DFT results

α-cristobalite SiO2(101) with 4.9 single silanols per nm², band of the torsion of OH bonded to Si (mixed with the bend of SeH bonded to Hf; one mode per cell) at the reacting site after the step O-HfCl3* + H2Se → O-HfCl2(SeH)* + HCl (earlier: HfCl4 binds at O-H and loses Cl as HCl), 1.6 nm² cell
functional: PBEsol
remark: not checked against measurements; the product may have lower forms; less sure, as it couples to atoms that were held
IR intensity per cell with the field normal to the surface: 0.0 km/mol

amorphous InGaZnO4 surface carrying 6.9 × 10¹⁴ OH/cm², band of the bend of OH bonded to Ga (the lower in wavenumber of 2 such; one mode per cell) at the reacting site before the step O-H* + Si(OEt)4 → O-Si(OEt)3* + EtOH, 1.2 nm² supercell
functional: rev-vdW-DF2
remark: not checked against measurements; one small patch, and a learned potential made the glass
IR intensity per cell with the field normal to the surface: 11 km/mol

α-Al2O3(0001) (hydroxylated, bridging OH: 15.3 nm⁻²), band of the O-H stretch of OH bonded to two Al (one mode per cell) at the reacting site after the step O-H* + (O)2HfCl2* → (O)3HfCl* + HCl (earlier: HfCl4 binds at O-H and loses Cl as HCl, then the grafted group loses Cl as HCl to another O-H), 1.4 nm² supercell
functional: PBEsol
remark: not checked against measurements; the product may have lower forms
IR intensity per cell with the field normal to the surface: 14 km/mol

bare Ir(111), band of the symmetric C-H stretch of CH2 bonded to C and Ir (mixed with the antisymmetric C-H stretch of CH3 bonded to C; one mode per cell) at the reacting site after the step ZnEt2 → ZnEt* + Et*, 1.0 nm² cell
functional: rev-vdW-DF2
remark: not checked against measurements; the product may have lower forms
IR intensity per cell with the field normal to the surface: 3.7 km/mol

Mo(110) with no preadsorbed species, band of the antisymmetric C-H stretch of CH3 bonded to three Mo (one mode per cell) at the reacting site after the step Pt(MeCp)Me3 → Pt(MeCp)Me2* + Me*, 1.1 nm² supercell
functional: PBEsol
remark: not checked against measurements; other bonds also changed, which the equation doesn't show; the product may have lower forms
IR intensity per cell with the field normal to the surface: 0.0 km/mol

H/Si(100)-(2×1) at 1 ML coverage (one H on each dimerized Si), band of the rock of CH3 bonded to Al (the lower in wavenumber of 2 such; 2 modes per cell) at the reacting site after the step Si-H* + AlMe3 → Si-AlMe2* + CH4, 1.2 nm² supercell
functional: r²SCAN+rVV10
remark: not checked against measurements; the product may have lower forms
IR intensity per cell with the field normal to the surface: 0.5 km/mol

Si0.5Ge0.5(100) with each dimer bearing OH at its Si end and H at its Ge end, on alternating sides from dimer to dimer along the row, band of the Si-O stretch of OH bonded to Si (mixed with the bend of OH bonded to Si; motion of the slab's own bonds; 2 modes per cell) at the reacting site after the step O-H* + SiMe3(NMe2) → O-SiMe3* + HNMe2, 1.2 nm² supercell
functional: rev-vdW-DF2
remark: not checked against measurements; one random arrangement of the alloy; the product may have lower forms
IR intensity per cell with the field normal to the surface: 86 km/mol

otherwise H-covered Ge(110), band of the rock of SiH2 bonded to C and Ge (mixed with the rock of CH3 bonded to Si; one mode per cell) at the reacting site after the step SiH3CH3(g) → SiH2CH3* + H* (at two bonded surface atoms (bare Ge and bare Ge)), 1.4 nm² cell
functional: r²SCAN+rVV10
remark: not checked against measurements; the product may have lower forms
IR intensity per cell with the field normal to the surface: 0.2 km/mol

β-Si3N4(0001) with 6.0 NH2 and 6.0 NH per nm², band of the rock of CH3 bonded to N (mixed with the antisymmetric deformation of CH3 bonded to N; the highest in wavenumber of 3 such; one mode per cell) at the reacting site after the step N-Hf(NH2)(NMe2)2* + NH3 → N-Hf(NH2)2(NMe2)* + HNMe2 (earlier: Hf(NMe2)4 binds at N-H and loses NMe2 as HNMe2, then NH3 replaces the grafted group's NMe2 with NH2, releasing HNMe2), 1.5 nm² cell
functional: PBEsol
remark: not checked against measurements; another conformer than in r2SCAN+rVV10; the product may have lower forms
IR intensity per cell with the field normal to the surface: 5.8 km/mol

Ru(0001) with no preadsorbed species, band of the rock of CH3 bonded to C (mixed with the twist of CH2 bonded to C and Zn; wag of CH2 bonded to C and Zn; the 4th highest in wavenumber of 4 such; 2 modes per cell) at the reacting site before the step ZnEt* → Zn* + Et* (earlier: ZnEt2 dissociates at its bond to Et), 1.0 nm² supercell
functional: r²SCAN+rVV10
remark: not checked against measurements
IR intensity per cell with the field normal to the surface: 0.6 km/mol

clean monoclinic HfO2(-111) surface, band of the Si-O stretch of O bonded to two Hf and Si (mixed with the symmetric N-C stretch of CH3 bonded to N; one mode per cell) at the reacting site after the step SiMe2(NMe2)2 → SiMe2(NMe2)* + NMe2*, 1.3 nm² supercell
functional: PBEsol
remark: not checked against measurements; the product may have lower forms
IR intensity per cell with the field normal to the surface: 8.1 km/mol